Computed values

bare 4H-SiC(11-20), recoil ejection of Si from the surface, outward normal impulse on the silicon atom, bound to the surface via 3 carbon neighbors and recessed 0.23 Å from the highest atom, 1.07 nm² simulation cell at 0 K / r²SCAN molecular dynamics (remark: not checked against measurements) / threshold recoil energy Eth: 13.4 eV / threshold recoil energy divided by the unrelaxed removal energy: 1.22
amorphous In-Ga oxide (In:Ga = 2:1), O atom (bonded to 2 In and 1 Ga; to 3 In and 1 Ga without the defect; 3.26 Å from the defect) at an O vacancy holding one H (charge -1; as H on metal; the missing O was bonded to 4 In; nearest metals In at 2.0 Å, In at 2.2 Å, In at 2.4 Å, In at 2.6 Å and Ga at 3.4 Å) / LAK on r²SCAN geometries (remark: such values missed their lab check; a learned potential made the glass; it may ionize in a larger cell; metals trap two of the electrons, and in HSE06 such forms are almost never as stable as charge +1; includes a lasting rearrangement of the glass) / ¹⁷O NMR quadrupolar coupling parameter C_Q: 4.62 MHz
wet-etch step in which aqueous OH⁻ breaks the In-As bond of the InAs cluster model In(OH)2(H2O)-AsH2, with 2 extra water molecules treated explicitly, 1 mol L⁻¹ etchant, via hydrolysis / ωB97M-V/SMD//B3LYP-D4 (remark: this method missed its lab check; the metal has fewer neighbors than in many solids, so may react far more easily than its film; the metal may hold too few waters; ωB97M-V's barriers on metals are below measured ones) / Δ‡G at 25 °C (greatest increase from the reactants or any preceding local minimum): 111.7 kJ/mol / log10 of the reaction rate per bond in 1/s from the Eyring equation at 25 °C with 1 M etchant: -6.8
rock salt GaN with Zn on 12.5% of the cation sites and Ge on 12.5% of the cation sites, stress-free, one quasi-random Ga36Zn6Ge6N48 cell / GGA-PBEsol (remark: not checked against measurements) / unit-cell parameter a: 4.229 angstrom
a-In–Ga–Zn–O with cation ratio In:Ga:Zn = 5:1:6, O atom (bonded to 3 In and 1 Zn; 3.24 Å from the defect) at an O vacancy (charge +2; the missing O was bonded to 2 In and 2 Zn; nearest metals Zn at 2.2 Å, In at 2.2 Å, Zn at 2.6 Å, In at 2.6 Å and Ga at 3.3 Å) / r²SCAN (remark: such values missed their lab check; a learned potential made the glass) / ¹⁷O NMR quadrupolar coupling parameter C_Q: 3.80 MHz / quadrupolar asymmetry: 0.34
Ni(111) (clean surface), ordered monolayer of the amine C6H7N (R-NH2 → RNH2*, R = phenyl), 2-molecule cell, 3.85 molecules/nm² / BEEF-vdW on rev-vdW-DF2 geometries (remark: not checked against measurements; uncertain by about 0.2 μB) / change in the ferromagnetic slab's spin magnetic moment on monolayer formation: -0.2 μB per molecule
α-Al2O3(0001) after hydroxylation, with 5.1 OH/nm² in terminal and 5.1 OH/nm² in bridging positions, reacted SiH2Cl2 (split into ClH3OSi (with OH from the slab, with no bond to the surface) and Cl (on Al)), 0.73 nm⁻² coverage / r²SCAN on r²SCAN+rVV10 geometries (remark: other products may be lower) / vacuum-level shift upon adsorption (vs. the adsorbate-free surface): 0.18 eV
MgO (space group Fm-3m), Pt on Mg's site, charge +1, spin 1/2, about D4h symmetry, nucleus: O with 1 Pt at 2.06 Å and 5 Mg at 2.13 to 2.18 Å, 2.06 Å from the atom with the most spin, mean of 4 alike / r²SCAN on HSE06 geometries (remark: in a test radical the isotropic part was over 25% off the all-electron value) / isotropic part of the ¹⁷O hyperfine tensor: -9.49 MHz / ¹⁷O anisotropic HFCC A_aniso (A∥ = A_iso + 2A_aniso): -2.63 MHz
α-quartz SiO2 (space group P3221, no. 154), (Ge_Si–Cu_i) defect complex, charge +2, spin 1/2, about C1 symmetry, nucleus: O with 1 Si at 1.68 Å, 1 Ge at 1.81 Å and 1 Cu at 1.88 Å, 1.88 Å from the atom with the most spin / r²SCAN on HSE06 geometries / nuclear quadrupole coupling constant of ¹⁷O: 5.79 MHz / site spin magnetisation (Voronoi-cell integration): 0.074 electrons
GeO2(110) (rutile, P4_2/mnm, clean surface), etch step CF4(g) → CF3 (on 1 O) + F (on 1 Ge) (CF4 breaking its C-F bond), periodic slab with a lateral area of 1.07 nm² / r²SCAN+rVV10 (remark: sensitive to the slab's thickness) / calculated gap between the highest occupied and lowest unoccupied levels of the thin slab before reaction, including surface states: 2.26 eV / calculated electronic gap of the thin slab model at the TS geometry, counting surface states: 1.33 eV / calculated HOMO–LUMO gap of the thin slab with the reaction products adsorbed, including surface states: 2.30 eV
the reaction Al(CH3CH(CH2)CH3)I2* → Al(CH3CH(CH2)CH3)I* + I* on Al-terminated D023-ZrAl3(110) / r²SCAN+rVV10//rev-vdW-DF2 (remark: the same calculation in rev-vdW-DF2 missed its lab check; no saddle was found on the path; a reactant or product has no intact minimum) / energy of the highest point on the proposed path relative to the gas-phase reactant: -2.35 eV
NbOI2-structured NbOI2 in the monolayer limit, biaxial strain of +1%, optimized from a polar starting geometry / r²SCAN+rVV10 (remark: this method missed its lab check) / metal-site polar displacement along the M–O chains: 0.148 angstrom
aqueous reaction step H2O2 + Si(OH)3(Si(GeH3)2(SiH3)) → H2O + Si(OH)3(OSi(GeH3)2(SiH3)), undissociated species, c = 1 mol/L, pure H2O as implicit solvent only / LC-ωPBE-D3(BJ)/SMD//B3LYP-D4 (remark: checked against only a few measurements) / change in Gibbs energy on reaction at 25 °C: -501.4 kJ/mol
dissociation of adsorbed BH3 into adsorbed BH2 and H on F-precovered Ir(211) (14.6 F atoms per nm²), simulation cell of 1.09 nm² in the surface plane / rev-vdW-DF2 (remark: this method missed its lab check on clean surfaces' barriers; the layer has a lower arrangement that the search missed; the barrier may be far too high, as the path may not begin at the reactant's lowest pose; the saddle has no imaginary mode on a rigid slab; the layer rearranges into a higher form than its reference, and a lower one may exist; any barrier to entering the layer is left out; the saddle is mainly another motion than the bond's breaking) / transition-state energy relative to the gas-phase reactant: -1.44 eV
dissociation of adsorbed CH2CHCCH into CHCHCCH* and H* on Al-terminated NiAl(100) / RPBE//rev-vdW-DF2 / reaction barrier measured from the adsorbed reactant: 1.24 eV / transition-state energy relative to the gas-phase reactant: -1.59 eV
gas-phase abstraction Mo((CH3)3CN)2Cl2 + H → Mo(CH3C(CH2)(CH3)N)((CH3)3CN)Cl2 + H2 / ωB97X-D3(BJ) / length of the new H-H bond in the second product: 0.76 angstrom / H–H Mayer bond order (newly formed bond, second product): 1.00
Ag(111) (clean surface), ordered monolayer of the phosphonic acid C11H23O3P (R-PO(OH)2 → RPO3H* + ½ H2, R = undec-10-enyl) / BEEF-vdW on rev-vdW-DF2 geometries (remark: this kind of calculation missed its lab check) / surface density that minimises the energy per adsorbed molecule (3.47, 3.97 and 4.63 compared): 3.97 molecules/nm²
the reaction Si3H8* → SiH3SiH2* + SiH3* on Ni/Si-terminated NiSi(111) precovered with 8.6 CO per nm², 1.16 nm² cell / rev-vdW-DF2 (remark: this method missed its lab check on clean surfaces' barriers; the barrier may be too high, as the path starts above the reactants' lowest state; the surface itself rearranges; the layer rearranges into a higher form than its reference, and a lower one may exist) / transition-state energy relative to the gas-phase reactant: 2.93 eV / ΔΔE_TS (covered − clean, each vs. gas phase): 3.00 eV
anatase TiO2 with 1 Mg for Ti and 2 Sb for Ti in 16 formula units, lowest arrangement found, stress-free, space group C2, the ideal anatase cell's axes a ≤ b / DFT-LDA (remark: the same calculation in r2SCAN+rVV10 missed its lab check) / soft-mode frequency along the a axis: 256 cm⁻¹ / soft phonon frequency for polarization along b: 256 cm⁻¹ / frequency of the soft mode polarized along c: 327 cm⁻¹ / soft-mode dielectric strength normalised to the sum over all polar phonons (E ∥ a): 0.18 / proportion of the ionic dielectric response along b arising from the soft phonon: 0.18 / ratio of the soft-mode dielectric strength to the ionic permittivity along c: 0.20
monoclinic Ga2O3, (Li_Ga–Si_Ga) defect complex, charge 0, spin 1/2, on the Ga site with 4 O at a mean 1.84 Å and the Ga site with 4 O at a mean 1.84 Å, about C1 symmetry, nucleus: Ga with 6 O at 1.93 to 2.08 Å, 2.01 Å from the atom with the most spin / PBEsol on HSE06 geometries / ⁶⁹Ga quadrupolar coupling constant CQ: 10.8 MHz / site spin magnetisation (Voronoi-cell integration): -0.005 electrons
clean (111)-oriented Cu2O surface, N atom (bonded to 2 C, and to Cu of the surface) of intact adsorbed pyridine, 0.81 nm⁻² coverage / r²SCAN+rVV10 (remark: another termination may be more stable; the surface is metastable, as it has a lower form; includes a rearrangement of the slab) / internuclear distance of the nitrogen-carbon bond: 1.35 angstrom / adsorbate–substrate bond distance d(N–Cu): 1.88 angstrom / Δz above the uppermost heavy atom of the adsorbate-free surface: 1.3 angstrom
cubic BN (F-43m) with Be at 6.25% of the B positions and a dopant density of 5.3 × 10²¹ /cm³, non-SOC calculation, ordered array of neutral impurities, host at its undoped r2SCAN lattice constants / HSE06 on r²SCAN geometries (remark: this method missed its lab check) / optical m* (undoped host, RBA, same hole density p): 0.738 m₀ / unscreened Drude plasma frequency of the pure host with equivalent rigid-band hole doping: 3.15 eV
BCl2 on Rh(100) / optB88-vdW//rev-vdW-DF2 (remark: the same calculation in rev-vdW-DF2 missed its lab check; some starts fell apart, so it may be short-lived) / E_form (ref. HCl(g), BH3(g), H2(g)): -3.43 eV
orthorhombic Sb2Se3 (space group Pnma, no. 62), vanadium dopant on a Sb site, substitutional on Wyckoff letter c (multiplicity 4), selenium coordination number 5, mean neighbour distance 2.84 Å / DD-RSH-CAM (remark: this method missed its lab check on levels) / ZPL energy for electron capture by the 0 charge state: 0.93 eV / relaxation energy E_rel (electron capture, initial charge 0): 0.44 eV / mean phonon energy of the q → q − 1 electron-capture transition with q = 0: 21 meV / lower bound on the Huang–Rhys factor S for electron capture in charge state 0: 20.8 / classical barrier for nonradiative electron capture in the 0 charge state: 0.13 eV / luminescence peak if a centre of charge 0 captures an electron radiatively: 0.49 eV
CoH(PF3)4* dissociation to Co(PF3)4* and H* on the Co/Si-terminated CoSi(100) surface at a preadsorbed N(CH3)2 coverage of 2.6 nm⁻², simulation cell of 1.56 nm² in the surface plane / harmonic transition-state theory on rev-vdW-DF2 (remark: this method missed its lab check on clean surfaces' barriers; may be too fast, as any rise to the separated fragments isn't counted) / base-10 logarithm of the reaction probability per incident gas molecule at 300 °C, if not blocked by the layer: -3.3
monoclinic HfO2 (space group P21/c, no. 14), (S_O–H_i) defect complex, oxygen site having 3 hafnium neighbours, mean distance 2.08 Å, excess of spin-up over spin-down worth 0 μB at charge +1 and 1 μB at charge 0 / r²SCAN (remark: one charge is never the lowest (negative U); the host also self-traps holes; such energies were too low in their lab check) / classical (Franck-Condon) emission energy for radiative hole capture at charge 0: 3.76 eV
interstitial H near the interface of Al2SiO5 on GaN(0001), 2.4 Å into the GaN from interface 2, the N face, (000-1), of GaN against Al2SiO5, bonded to 1 Ga + 1 N at charge +1, bonded to 2 Ga at charge -1 / HSE (remark: one site in one model) / net spin magnetic moment in charge state +1: 0.00 Bohr magnetons / closest-neighbor bond length of the H atom, to N, charge state +1: 1.005 angstrom / IAO atomic charge of H for the defect in charge state +1: 0.26 e
GaP, (O_P–Si_Ga) defect complex, charge +1, spin 1/2, about Cs symmetry, nucleus: Ga with 4 P at 2.36 to 2.38 Å, 3.8 Å from the atom with the most spin, mean of 2 alike / r²SCAN on HSE06 geometries (remark: this charge is never the stable one; the isotropic part lacks core polarization; in a test radical the isotropic part was over 25% off the all-electron value) / A_iso(⁶⁹Ga): 50.0 MHz / anisotropic part (A∥ − a_iso)/2 of the ⁶⁹Ga hyperfine interaction: 3.10 MHz
zinc-blende AlAs (space group F-43m), Cu on Al's site, in its lowest form at each charge / HSE (remark: not checked against measurements) / ΔE^f (q = -2, EF = Ev, hydrostatic, ΔV/V0 = -1.5%): -10 meV / ΔE^f (q = -2, EF = Ev, hydrostatic, ΔV/V0 = +1.5%): 6 meV / strain-induced change in formation energy of the defect in charge state -2 with the Fermi level at the valence band maximum, most favourable orientation, (001) biaxial strain of -2%: -172 meV / strain-induced change in formation energy of the defect in charge state -2 with the Fermi level at the valence band maximum, most favourable orientation, (001) biaxial strain of +2%: -253 meV / E_form(ε = -1%) − E_form(ε = 0), uniaxial σ ∥ [110], q = -2, EF = EV, lowest-energy orientation: -128 meV / E_form(ε = +1%) − E_form(ε = 0), uniaxial σ ∥ [110], q = -2, EF = EV, lowest-energy orientation: -61 meV
zircon-type HfSiO4, (Al_Si–P_Si) defect complex, charge -1, spin 1/2, about C1 symmetry, nucleus: Si with 4 O at 1.62 to 1.63 Å, 5.5 Å from the atom with the most spin / PBEsol on HSE06 geometries (remark: this charge is never the stable one) / site spin magnetisation (Voronoi-cell integration): 0.001 electrons
an extra W atom in amorphous HfAl2O5, charge +3, Fermi level at mid-gap, mean over cells' lowest sites / HSE06 on r²SCAN geometries (remark: not checked against measurements; a learned potential made the glass) / solution energy referenced to the isolated W atom: -5.55 eV
the aqueous cleavage of the Si-H bond of SiH3-H by water (helped by H3PO4), 3 further explicit waters, etchant at 1 mol/L, direct path with no adduct / r²SCAN-D4/SMD//B3LYP-D4 (remark: this method missed its lab check) / Δ‡G at 25 °C (greatest increase from the reactants or any preceding local minimum): 109.3 kJ/mol / log10 of the reaction rate per bond in 1/s from the Eyring equation at 25 °C with 1 M etchant: -6.4